Computed values

derived from HSE06, and from a hydrogen-like model (on r2SCAN+rVV10's band mass), and from the study of a defect (r2SCAN+rVV10, against HSE06's band edges) predicts that Ge on Tl's site in Mg2TlSn2As5 [C222] has a formation energy of ionised Ge at the conduction-band bottom of -0.06 eV.